Compound, Symmetry, Method, Formation energy [eV/atom]
PdNi2Zn intermetallic, No. 123, r2SCAN, -0.16
Ti2W intermetallic, No. 63, PBEsol, 0.11
AlHfPtPd intermetallic, No. 216, r²SCAN+D3(BJ)-ATM, -1.00
SrPbHf2O6, Imm2, SevenNet-0+D3(BJ) (machine-learned potential), -3.10